Q: What does GGA-PBE give for FeMoAs₂(100) surface in Pmn2₁ (10.0 Å slab)?
A: The mean density of states in a window of roughly ±0.2 eV centred on E_F is 0.725 states/eV per atom, the spin polarization ratio near the Fermi energy is -30.79 % and the largest local magnetic moment (spin contribution) is 2.251 μ_B.